Simulation summary

Q: What does optB88-vdW//rev-vdW-DF2 give for Ru(tmm)(CO) adsorbed on Ru(10-15) (tmm: trimethylenemethane) (remark: the same calculation in rev-vdW-DF2 missed its lab check)?
A: The formation energy (against Ru(s), CH4(g), H2O(g) and H2(g)) is 2.88 eV.